polar orthorhombic (Pca21) Hf0.5Zr0.5O2 with Y on 6.25% of the cation sites and compensating vacancies on 1.56% of the O sites, (001) film at +1% biaxial strain, one quasi-random Hf15Zr15Y2O63 cell, single domain, axis 1 the long one and 3 along the polarization as counted from fluorite | r2SCAN+rVV10 (remark: not checked against measurements) | effective piezoelectric coefficient d33,f of a clamped film along the film normal: -4.68 pm/V
w-Al₀.₇₅Sc₀.₂₅N with 6.25% Zr and 2.08% compensating vacancies on the cation sublattice, (0001) film, equibiaxial strain -3%, one SQS realization (Al₃₂Sc₁₂Zr₃N₄₈), single polarization domain | r2SCAN+rVV10 (remark: this method missed its lab check) | effective piezoelectric coefficient d33,f of a clamped film along the film normal: 6.94 pm/V
polar orthorhombic ZrO₂ (space group 29) with cation-site Sc at 6.25% and compensating O vacancies on 1.56% of the O sublattice, (111) film with εxx = εyy = 0% in the film plane, one quasirandom Zr₃₀Sc₂O₆₃ supercell, monodomain, index 1 for the long axis, index 3 for the polarization direction relative to fluorite | DFT (LDA) (remark: not checked against measurements) | effective piezoelectric coefficient d33,f of a clamped film along the film normal: -1.08 pm/V
In-doped wurtzite GaN with In on 16.7% of cation sites, (0001) film, equibiaxial strain +1%, one SQS realization (Ga₄₀In₈N₄₈), single polarization domain | r2SCAN+rVV10 (remark: this method missed its lab check) | effective piezoelectric coefficient d33,f of a clamped film along the film normal: 2.98 pm/V